Simulation summary

AlSc₂Si₂ (Pbam, #55); DFT-r2SCAN; magnetic moment 0.0 μB/atom
Ba₂MoO₆Ta (Cmmm, #65); DFT-r2SCAN; magnetic moment 0.0 μB/atom
Ag₄Br₅Rb (F-43m, #216); HSEsol; magnetic moment 0.0 μB/atom
Al₂BeSe₄ (I-4, #82); HSEsol; magnetic moment 0.0 μB/atom
CrFeSe₂ (P-3m1, #164); DFT-r2SCAN; magnetic moment 0.0 μB/atom
Li₂S₃Zr (C2/m, #12); r2SCAN+D3; magnetic moment 0.0 μB/atom
PbHfF7 (P1); DFT-r2SCAN; magnetic moment 0.0 μB/atom
CrF₆Ti (P4/mmm, #123); r2SCAN+U (remark: the magnetic order is undecided); magnetic moment 0.5 μB/atom
Sr3Mo2O5I2 (I4/mmm); DFT-r2SCAN; magnetic moment 0.0 μB/atom
LuO₄Sb (P2/c, #13); r2SCAN+rVV10; magnetic moment 0.0 μB/atom
F₆MoZr (Fm-3m, #225); DFT-r2SCAN; magnetic moment 0.2 μB/atom
MgB2H2 (P-3m1); DFT-PBE; magnetic moment 0.0 μB/atom
F₉ThU (P422, #89); DFT-r2SCAN (remark: the magnetic order is undecided); magnetic moment 0.1 μB/atom
Be₃OsTc₂ (P6₃/mmc, #194); DFT-r2SCAN; magnetic moment 0.0 μB/atom
cubic H₃MgNa; DFT-r2SCAN; magnetic moment 0.0 μB/atom
AgNdPb (P6₃mc, #186); DFT-PBE (remark: 4f moments left out); magnetic moment 0.0 μB/atom